Calculated properties

Formula	Case	Theory	Remark	Bader atomic charge Q of the attacked boron centre [e]	net Bader charge on the departing O [e]	Bader charge on the O atom of the molecule [e]	Bader charge on the transferred H atom [e]
borophosphosilicate glass (Si28B6P4O75, B:P:Si = 3:2:14)	reaction B-O + H2O → B-OH + H-O of one molecule with one B-O bond, at one 1.36 Å bond picked for a low product, with the attacked B bonded to 3 O, and the leaving O to 1 B and 1 Si at an angle of 149° to the bond, with the molecule beside it, before it reacts	r2SCAN+rVV10	the glass is a bond-switching model	2.44	-1.63	-1.25	0.61